Q: What does SevenNet-l3i5 (machine-learned potential) give for Ba2AgSb (Fm-3m) (+1.5% biaxial strain in the (001) plane)?
A: The minimum optical phonon frequency ω_min at the Γ point (imaginary modes negative) is 52.83 1/cm.

Q: What does PET-MAD-S 1.6 (machine-learned potential) give for hexagonal KSn2AsBr2 (P-6m2) (+1.2% [0001]/[11-20] shear strain)?
A: The minimum optical phonon frequency ω_min at the Γ point (imaginary modes negative) is 45.01 1/cm.

Q: What does LDA give for trigonal Hg2PI (P3m1)?
A: The minimum optical phonon frequency ω_min at the Γ point (imaginary modes negative) is 20.23 1/cm.

Q: What does SevenNet-0 (machine-learned potential) give for trigonal ordered Hf0.5Zr0.5N (P-3m1)?
A: The minimum optical phonon frequency ω_min at the Γ point (imaginary modes negative) is 83.62 1/cm.

Task: estimate the PBEsol result for trigonal LaAgOSe (P3m1).
Answer: minimum optical phonon frequency ω_min at the Γ point (imaginary modes negative) 46.19 1/cm

Q: What does GFN1-xTB (tight binding) give for 4H-germanium ((0001)-plane biaxial strain: +2.25%)?
A: The minimum optical phonon frequency ω_min at the Γ point (imaginary modes negative) is 41.66 1/cm.

Task: estimate the LDA result for Be2MnCo (Fm-3m) (remark: doubtful).
Answer: minimum optical phonon frequency ω_min at the Γ point (imaginary modes negative) 258.5 1/cm

Task: estimate the MACE-MPA-0 (machine-learned potential) result for tetragonal IrAl2 (P4/mmm) (uniaxial strain ∥ [110]: +0.5%).
Answer: minimum optical phonon frequency ω_min at the Γ point (imaginary modes negative) 160.8 1/cm

Task: estimate the PET-OMat-S (machine-learned potential) result for tetragonal CaMnBi2 (I-4m2).
Answer: minimum optical phonon frequency ω_min at the Γ point (imaginary modes negative) 26.95 1/cm

Task: estimate the SevenNet-l3i5 (machine-learned potential) result for rhombohedral antimony arsenide (R3m).
Answer: minimum optical phonon frequency ω_min at the Γ point (imaginary modes negative) 128.4 1/cm

Task: estimate the LDA result for alpha-GeTe (R3m).
Answer: minimum optical phonon frequency ω_min at the Γ point (imaginary modes negative) 84.47 1/cm

Q: What does PBEsol give for trigonal La2YScO6 (P3m1)?
A: The minimum optical phonon frequency ω_min at the Γ point (imaginary modes negative) is 70.01 1/cm.

Q: What does PET-OMat-S (machine-learned potential) give for collapsed tetragonal Ca122 (I4/mmm) ((110)-plane biaxial strain: -2.4%)?
A: The minimum optical phonon frequency ω_min at the Γ point (imaginary modes negative) is 151.3 1/cm.

Task: estimate the PBEsol result for rosiaite-type calcium metaantimonate.
Answer: minimum optical phonon frequency ω_min at the Γ point (imaginary modes negative) 136.6 1/cm, average ε_∞ 3.610, static refractive index n(0) averaged over directions 1.900 and Δn (n_e − n_o) -0.190

Q: What does PBEsol give for Cu3Au-type PdCu3 (biaxially strained by +2% in the (111) plane, cell otherwise fixed)?
A: The minimum optical phonon frequency ω_min at the Γ point (imaginary modes negative) is 135.3 1/cm.

Q: What does PBEsol give for tetragonal ordered Sn0.2Si0.8C (I-4m2)?
A: The minimum optical phonon frequency ω_min at the Γ point (imaginary modes negative) is 139.0 1/cm.

Q: What does EAM (force field) give for tetragonal Co2Cu (I4/mcm)?
A: The minimum optical phonon frequency ω_min at the Γ point (imaginary modes negative) is -70.53 1/cm.

Q: What does PBE give for InGaAlN3 (P3m1)?
A: The minimum optical phonon frequency ω_min at the Γ point (imaginary modes negative) is 92.62 1/cm.

Q: What does PBEsol give for NbMo (Cmmm) (-1.5% biaxial strain in the (100) plane)?
A: The minimum optical phonon frequency ω_min at the Γ point (imaginary modes negative) is 198.8 1/cm.

Task: estimate the PBE+D3(BJ) result for 1T-HfS2 (P-3m1) (+2% biaxial strain in the (0001) plane, other dimensions held).
Answer: minimum optical phonon frequency ω_min at the Γ point (imaginary modes negative) 145.9 1/cm, average ε_∞ 8.422 and static refractive index n(0) averaged over directions 2.902
Experimentally, unstrained HfS2 (P-3m1) has an electronic permittivity of 6.2 (in the basal plane, infrared reflectivity) and a refractive index of 2.49.

Q: What does SevenNet-l3i5 (machine-learned potential) give for cubic zinc aluminate (Fd-3m) (same cell size and shape as ZnGa2O4)?
A: The minimum optical phonon frequency ω_min at the Γ point (imaginary modes negative) is 166.2 1/cm.

Q: What does LDA give for Al2NP (P3m1) (+4.5% shear strain between [0001] and [1-100])?
A: The minimum optical phonon frequency ω_min at the Γ point (imaginary modes negative) is 146.5 1/cm.

Q: What does PET-OMat-S (machine-learned potential) give for cubic Ta3Al (Pm-3n) (same cell size and shape as W3Al)?
A: The minimum optical phonon frequency ω_min at the Γ point (imaginary modes negative) is 95.80 1/cm.

Q: What does PBEsol give for tetragonal ordered Mo0.5W0.5O3 (P4/mmm) ((001)-plane biaxial strain: +1%)?
A: The minimum optical phonon frequency ω_min at the Γ point (imaginary modes negative) is -403.6 1/cm.